We ran HSEsol on a neutral In-on-Sc antisite (site 2 of 3) in In<sub>4</sub>GaSc<sub>3</sub>N<sub>8</sub> [P3m1] (48-atom simulation cell) and found that its calculated largest gap near E<sub>F</sub> is 1.749 eV and its calculated HOMO-LUMO gap is 1.749 eV. When HfSnSe2Te2 [Pm] is calculated with PBE+D3(BJ), the N(E) within ~0.4 eV of E<sub>F</sub> is 0.323 states/eV per atom. We ran r²SCAN+D3(BJ) on Mo<sub>4</sub>Se<sub>5</sub>S<sub>3</sub> [Cm] and found that its mean spacing of neighbouring layers is 6.408 angstrom. When a neutral Ga-on-P antisite (site 5 of 5) in Ga<sub>4</sub>Al<sub>2</sub>P<sub>5</sub>As [Pmm2] (pure-element reservoirs, 48-atom supercell) is calculated with GGA-PBEsol (remark: doubtful), the defect formation energy is 3.0 eV. We ran DFT-LDA on a neutral P-on-Al antisite (site 8 of 8) in Al<sub>12</sub>P<sub>9</sub>Sb<sub>2</sub>As [Cm] (pure-element reservoirs, 24-atom supercell) and found that its defect formation energy is 2.9 eV. We ran GGA-PBE on a neutral single vacancy in t-Se (27-atom simulation cell) and found that its mean outward displacement of first-shell atoms from the defect site is -0.304 angstrom and its maximum displacement of a host atom from its unrelaxed position is 0.431 angstrom. We ran GGA-PBEsol on CoZnO<sub>2</sub> [P-4m2] and found that its lattice parameter a is 3.157 angstrom and its c-axis lattice parameter is 4.584 angstrom. When the (100) surface of In<sub>3</sub>Al<sub>2</sub>As<sub>2</sub>Sb<sub>3</sub> [Imm2] (film thickness 8.9 Å) is calculated with r²SCAN, the electron affinity (EA) is 4.0 eV. We ran WC on the (010) surface of W<sub>3</sub>Mo<sub>2</sub>Si<sub>10</sub> [Fmmm] (film thickness 7.8 Å) and found that its calculated band gap is 0.0 eV. When the (010) surface of TiMo [Cmme] (film thickness 9.1 Å) is calculated with DFT-LDA, the work function φ is 4.8 eV. We ran PBE+D3(BJ) on the (010) surface of AgAlSSe [Cc] (8.3 Å film) and found that its valence band maximum below the vacuum level is 5.7 eV. We ran GGA-PBEsol on the (100) surface of Ag2InAlSe4 [I-4] (15.0 Å film) and found that its calculated band gap is 0.4 eV.